First-principles data

crystal & space group & system & method & result \\
\hline
Sr$_2$HfS$_4$ & Pbam & ε = +1% along [010], all other strain components zero & DFT-r2SCAN & energy relative to the unstrained structure 0.575 meV per atom; applied uniaxial stress (σ > 0 for tension) 0.728 GPa \\
MoIr$_5$ & Cmmm & - & HSE12s & density of states within about 0.2 eV of the Fermi energy 0.483 states/eV per atom \\